Compound	Symmetry	Case	Theory	Remark	Result
ordered Hf0.5Zr0.5O2	Pc	yttrium–carbon defect pair (Y_Zr–C_O), polar orthorhombic phase, Hf and Zr in alternate (001) planes, charge -1, on the O site with 2 Hf at 2.13 to 2.25 Å and 2 Zr at 2.13 to 2.26 Å, atom: Y with 7 O at 2.21 to 2.92 Å and 1 C at 2.45 Å, part of the defect	HSE06 ΔSCF on r2SCAN geometries	such values missed their lab check, which had only other elements	core-level Y 3d binding-energy shift (relative to Y on Hf's site at charge -1) 0.16 eV
cubic Y2O3	Ia-3	F on O's site next to Si on Y's site, charge -2, on the Y site with 6 O at 2.25 to 2.33 Å, atom: Y with 1 F at 2.19 Å and 5 O at 2.19 to 2.41 Å, 2.2 Å from the defect	r2SCAN ΔSCF	such values missed their lab check, which had only other elements; less sure, as charge may have moved towards the hole	core-level Y 3d binding-energy shift (relative to the same site in the perfect crystal) -0.65 eV; core-level Y 3d binding-energy shift (relative to the mean over Y's sites in the perfect crystal) -0.57 eV; final-state (screening) part of the Y 3d shift (relative to the same site in the perfect crystal) -0.21 eV
hafnium(IV) silicate	I4_1/amd	yttrium–fluorine defect pair (Y_Hf–F_O), charge 0, atom: Y with 7 O at 2.15 to 2.39 Å and 1 F at 2.32 Å, part of the defect	r2SCAN ΔSCF	such values missed their lab check, which had only other elements	core-level Y 3d binding-energy shift (relative to Y on Hf's site at charge -1) 0.63 eV; initial-state part of the Y 3d shift (relative to Y on Hf's site at charge -1) 0.63 eV; final-state (screening) part of the Y 3d shift (relative to Y on Hf's site at charge -1) 0.00 eV
tetragonal tin(II) oxide	-	yttrium–yttrium defect pair (Y_Sn–Y_Sn), charge +2, atom: Y with 5 O at 2.19 to 2.29 Å, part of the defect	r2SCAN ΔSCF	such values missed their lab check, which had only other elements; less sure, as charge may have moved towards the hole	core-level Y 3d binding-energy shift (relative to Y on Sn's site at charge +1) -0.01 eV; final-state (screening) part of the Y 3d shift (relative to Y on Sn's site at charge +1) 0.23 eV